At the r2SCAN level, Al_Si in Hf2TiSiO8 (I-4m2) (1-in-4 replacement) shows an energy of substitution of 2.8 eV.

According to PBEsol, sodium gallate (Pna2_1) has a calculated min. direct gap of 2.909 eV.

According to r2SCAN+D3(BJ), CaB2N4H16 (C2/m) has a cell parameter a of 9.782 Å, a unit-cell parameter b of 8.531 Å and a c-axis lattice parameter of 4.566 Å.

According to SevenNet-0 (machine-learned potential), neutral Ge_Si in Sn3Ge7Si2 (C2) (36-atom host supercell, chemical potentials taken from the elemental phases) has an energy of formation of 0.0 eV.

According to r2SCAN, the (11-20) surface of RbCoBiCl6 (P312) (13.4 Å film) has a calculated electronic band gap of 1.4 eV.

At the r2SCAN+SOC level, Ag4Sn2Se5 (P-1) shows an average DOS within approximately ±0.4 eV of the Fermi level of 0.465 states/eV per atom.

According to LDA+U, Sn_Te (4-fold site) in Te4O9 (R-3) (1-in-8 replacement) has a calculated widest DOS gap near the Fermi level EF of 2.200 eV and a calculated gap between the highest occupied and lowest unoccupied levels of 2.200 eV.

At the r2SCAN level, NbCr6Sn5Ge (P-6m2) shows an average DOS within approximately ±0.4 eV of the Fermi level of 0.997 states/eV per atom.

According to r2SCAN, BaPtZn (P6_3/mmc) (remark: doubtful) has an average DOS within approximately ±0.4 eV of the Fermi level of 0.386 states/eV per atom.

According to mTASK, Ta2Fe3Ga (P6_3/mmc) has an average DOS within approximately ±0.4 eV of the Fermi level of 0.610 states/eV per atom, a near-EF spin polarization of 41.20 % and a maximum site-projected spin moment of 2.479 Bohr magnetons.

According to r2SCAN+rVV10+SOC, Ga_Al (13-fold site) in LaIr2PdAl4 (R-3m) (1-in-16 replacement) has an average DOS within approximately ±0.4 eV of the Fermi level of 0.379 states/eV per atom.

According to HSE06, a (10-10)-oriented Mn2Ge surface (P6_3/mmc) (3.6 Å thick layer) (remark: doubtful) has an electron work function of 4.2 eV.

According to LDA, Si2CSn (Fmm2) (remark: doubtful: it includes the strain energy of another functional's geometry) has a formation energy of 0.4 eV atom⁻¹.

At the MGGAC level, Co3Ni5 (Pmm2) shows an average DOS within approximately ±0.4 eV of the Fermi level of 0.973 states/eV per atom, a near-EF spin polarization of -72.71 % and a maximum site-projected spin moment of 2.009 Bohr magnetons.

According to r2SCAN, Sb_Se (site 2 of 3) in Cd2Zn4S3Se3 (Pm) (1-in-6 replacement) has an energy of substitution of 2.5 eV.

At the BEEF-vdW level, In2Al4P5As (P3m1) shows an elastic stiffness coefficient c13 of 34.00 GPa, an elastic stiffness coefficient c33 of 152.1 GPa, an elastic stiffness coefficient c44 of 32.15 GPa, a Poisson's ratio (Voigt–Reuss–Hill average) of 0.266 and an estimated Vickers hardness (empirical correlation) of 5.941 GPa.